Calculated properties

| Formula | Symmetry | System | Method | Remark | Overall reaction energy per atom removed [eV] |
|---|---|---|---|---|---|
| fluorinated m-HfO2(-111), F areal density 18.3 × 10¹⁴ cm⁻² | - | reaction Hf* + 4 F* + TMEDA(g) → Hf vacancy + HfF4(TMEDA)(g) (TMEDA = tetramethylethylenediamine) at a top Hf atom (originally bonded to 6 F; already out on the surface, 6.3 Å from its lattice site), in a rebuilt form of the surface, 1.31 nm² cell | rev-vdW-DF2//r²SCAN+rVV10 | not checked against measurements; the surface has many rebuilt forms, and lower ones may exist; the surface is metastable, as it has a lower form | 0.17 |
| bulk Al2O3 crystal | R-3c | etch reaction 1/2 Al2O3(s) + 3 HCl(g) + 2 NMe3(g) → AlCl3(NMe3)2(g) + 1.5 H2O(g) | ωB97M-V//r²SCAN+rVV10 | only r2SCAN+rVV10 has a lab check's verdict | -1.17 |
| bulk SnF4 crystal | I4/mmm | etch reaction SnF4(s) + 3 HBr(g) → SnFBr3(g) + 3 HF(g) | r²SCAN+rVV10 | - | 0.45 |
| β-ZrF4(100) with one added ZrF4 unit | - | reaction Zr* + 4 F* + iPrOH(g) → ZrF3(OiPr)(g) + HF(g) at the added Zr atom (originally bonded to 6 F), 1.54 nm² cell | HSE06-D3(BJ)//r²SCAN+rVV10 | r2SCAN+rVV10 missed its lab check on which materials etch | 1.92 |
| bulk GaF3 crystal | R-3c | etch reaction GaF3(s) + en(g) → GaF3(en)(g) (en = ethylenediamine) | r²SCAN+rVV10 | - | 0.76 |
| β-PbF2(111) | - | reaction Pb* + 2 F* + 2 Sn(acac)2(g) → Pb vacancy + Pb(acac)2(g) + 2 SnF(acac)(g) at a top Pb atom (originally bonded to 7 F), 1.35 nm² cell | rev-vdW-DF2//r²SCAN+rVV10 | r2SCAN+rVV10 missed its lab check on which materials etch; may include a rearrangement of the surface; the vacancy's form may be peculiar to r2SCAN+rVV10 | 2.61 |
| β-ZrF4(100) with one added ZrF4 unit | - | reaction Zr* + 4 F* + 3 Ga(NMe2)3(g) → ZrF(NMe2)3(g) + 3 GaF(NMe2)2(g) at the added Zr atom (originally bonded to 6 F), 1.54 nm² cell | HSE06-D3(BJ)//r²SCAN+rVV10 | r2SCAN+rVV10 missed its lab check on which materials etch | 2.94 |
| bulk PdCl2 | Pnnm | etch reaction PdCl2(s) + CF3COOH(g) → PdCl(CF3COO)(g) + HCl(g) | HSE06-D3(BJ)//r²SCAN+rVV10 | only r2SCAN+rVV10 has a lab check's verdict | 3.27 |